Calculations on a neutral Al-on-In antisite in Hf9In2Al in P4/mmm (24-atom cell, from the pure elements) with AM05 (remark: doubtful: it includes the strain energy of another functional's geometry) yield a ΔEf of -0.11 eV.

With r2SCAN+SOC, we obtain for the (100) surface plane of calcium platinum aluminum silicide (CaPt2AlSi) in P4/nmm (4.1 Å thick layer) (remark: doubtful) a WF of 3.42 eV.

Calculations on Co2PtCu2 intermetallic in Immm with optPBE-vdW yield a calculated band gap of 0.00 eV.

Calculations on Pd2Cd5In in P3m1 with N12 yield a volume per atom of 19.9 Å³/atom.

With optB88-vdW, we obtain for calcium palladium tin germanide (Ca2Pd4SnGe3) in P-4m2 a density of states within about 0.4 eV of the Fermi energy of 0.497 states/eV per atom.

With GGA-PBEsol, we obtain for the (11-20) surface plane of Pt2AgCu4 intermetallic in R3m (6.7 Å thick layer) a density of states within about 0.2 eV of the Fermi energy of 0.532 states/eV per atom.

With WC, we obtain for Nb3Rh intermetallic in Pm-3n a density of states within about 0.4 eV of the Fermi energy of 0.924 states/eV per atom.

Calculations on the (100) surface of Ca2Pt2In in C2/c (14.5 Å film) with GGA-PBEsol yield a specific surface energy of 1.12 J/m^2.

With GGA-PBEsol, we obtain for lanthanum iron silicide (LaFeSi2) in P21/m a density of states within about 0.4 eV of the Fermi energy of 0.578 states/eV per atom.

Calculations on Pb2Sn2S2TeSe in C2/m with LDA (remark: doubtful: it includes the strain energy of another functional's geometry) yield a mixing energy relative to PbSnSSe and PbSnSTe in the R-3m structure of 21.73 meV per atom.

With DD-RSH-CAM, we obtain for Zn8S3Se3Te2 in P3m1 a calculated widest gap in the density of states around EF of 1.694 eV and a calculated HOMO-LUMO gap of 1.694 eV.

Calculations on MgAsP in Pna21 with WC yield a directionally averaged hole effective mass (harmonic mean) of 0.851 m_e.